Computed values

formula & symmetry & functional & ΔE$_f$ [eV/atom] \\
\hline
CaCoTi(PO$_4$)$_3$ & #161 & DFT-r2SCAN & -2.6 \\
CaNi$_{47}$Cu$_{16}$ & #139 & DFT-r2SCAN & 0.1 \\
CaLaMgTaO6 & Pc & DFT-HSE06 & -3.2 \\
Cu$_2$InBS$_4$ & #82 & DFT-HSE06 & -0.5 \\